| compound | space group | system | method | remark | result | lab value |
|---|---|---|---|---|---|---|
| Al$_3$Cu$_2$Mn | Cmmm, orthorhombic | - | DFT-PBEsol | - | B$_0$ 131 GPa | - |
| BaAl2S4 | I422 | - | SG4 | - | stiffness matrix element C33 107.3 GPa; stiffness matrix element C44 21.39 GPa; ν$_{VRH}$ 0.254; polycrystalline longitudinal sound velocity 4.530 km s⁻¹; transverse acoustic velocity v$_T$ in polycrystalline form 2.603 km s⁻¹; Debye characteristic temperature from elastic data 296.1 K | - |
| KAlSe2 | I-42d | - | DFT-r2SCAN | - | cell length a 7.215 Å; lattice constant c 8.817 Å; density ρ 3.242 g/cm³; mean nearest-neighbour distance 2.611 Å | - |
| Ir$_4$N | Pm$\bar{3}$m, cubic | using the Co$_4$N cell parameters | DFT-PBEsol | - | softest optical mode frequency at q = 0 (negative if unstable) -170.7 1/cm | - |
| Pd$_5$Ti$_3$ | P4/mmm, tetragonal | (001)-plane biaxial strain: -1.5% | DFT-HSE06 | - | DOS within ~0.2 eV of E$_F$ 0.420 states/eV per atom; energy relative to the unstrained structure 5.542 meV atom⁻¹; mean in-plane stress σ$_∥$ (positive = tensile) -3.880 GPa | - |
| Al$_3$GaInP$_5$ | Imm2, orthorhombic | under biaxial strain of +1% in the (001) plane, other dimensions fixed | DFT-r2SCAN | - | energy relative to the unstrained structure 2.529 meV atom⁻¹; mean in-plane stress σ$_∥$ (positive = tensile) 1.849 GPa | - |
| Al4AsSb3 | Pmm2 | - | optB88-vdW | - | formation energy per atom -0.31 eV/atom | - |
| ZnInAsSe | R3m | - | DD-PBE0 | - | theoretical E$_g$ 0.73 eV | - |
| NbAlO$_4$ | Cmmm, orthorhombic | - | r2SCAN+D3(BJ) | - | theoretical lowest direct bandgap 1.891 eV | - |
| AgCs$_5$Br$_4$ | I4/mmm, tetragonal | - | GW (G0W0 from r2SCAN) | - | theoretical E$_g$ 3.63 eV | - |
| Ti$_3$C$_2$ | P$\bar{3}$m1, trigonal | - | rev-vdW-DF2 | - | DOS within ~0.2 eV of E$_F$ 0.651 states/eV per atom | - |
| ZnCd$_5$SSe$_5$ | R3, rhombohedral | (0001)-plane biaxial strain: -0.5% | DFT-HSE06 | - | cell volume per atom 27.2 Å³ per atom | - |
| AgBiOSe | P4/nmm | +3% biaxial strain in the (110) plane, other dimensions held | DFT-HSE06 | without LO-TO splitting | highest-frequency Γ mode without LO–TO splitting 400 1/cm | - |
| TaCo | Cmcm | - | DFT-r2SCAN | - | DOS within ~0.2 eV of E$_F$ 0.415 states/eV per atom; average band velocity magnitude at E$_F$ 3.052 10⁵ m/s; free-carrier plasma energy averaged over all directions 3.193 eV; orientation-averaged ρλ product 21.73 10⁻¹⁶ Ω m² | - |
| Cu$_4$MgP$_2$ | P4$_2$/mnm, tetragonal | (001)-plane biaxial strain: -0.8% | HSE03 | - | theoretical E$_g$ 0.00 eV | - |
| CdHgS2 | P3m1 | 4 + 4 superlattice | PET-OMAD-S+D3(BJ) (machine-learned potential) | - | cell volume per atom 24.3 Å³ per atom | - |
| ZrSe2 | R3m | on the lattice of MoSe2 | rVV10 | - | DOS within ~0.2 eV of E$_F$ 0.504 states/eV per atom; average band velocity magnitude at E$_F$ 2.775 10⁵ m/s | - |
| KIO$_3$ | Pmn2$_1$, orthorhombic | - | DFT-r2SCAN | - | formation energy per atom -1.03 eV/atom | KIO3 (monoclinic): formation enthalpy -1.054 eV/atom (298 K) |
| Nb$_2$VCN$_2$ | Amm2, orthorhombic | - | optB88-vdW | - | DOS within ~0.2 eV of E$_F$ 0.493 states/eV per atom | - |
| Zn$_3$Ba$_3$SbAs$_2$H$_3$ | R3, rhombohedral | - | PET-OMAD-S (machine-learned potential) | - | Hill-averaged shear modulus G$_H$ 30.68 GPa; Hill Young's modulus E$_H$ 75.54 GPa; stiffness matrix element C11 105.5 GPa; stiffness matrix element C12 31.12 GPa; stiffness matrix element C13 26.57 GPa; stiffness matrix element C33 59.27 GPa | - |
| Mn$_2$Sr$_2$OTe$_2$F$_2$ | I4/mmm, tetragonal | - | DFT-r2SCAN | - | net magnetic moment μ 0.00 Bohr magnetons per atom | - |
| LaCaSe$_2$ | P4/mmm, tetragonal | - | MACE-MPA-0 (machine-learned potential) | - | stiffness matrix element C44 23.55 GPa; ν$_{VRH}$ 0.245; polycrystalline longitudinal sound velocity 4.447 km s⁻¹; transverse acoustic velocity v$_T$ in polycrystalline form 2.583 km s⁻¹; Debye characteristic temperature from elastic data 282.8 K | - |
| Sn$_3$MgO$_4$ | Pmm2, orthorhombic | - | optB88-vdW | - | effective mass of electrons 0.42 m_0 | - |
| CuAgAu | I4mm, tetragonal | - | DFT-r2SCAN | - | cell length a 2.876 Å; lattice constant c 11.20 Å; density ρ 13.20 g/cm³; mean nearest-neighbour distance 2.676 Å | - |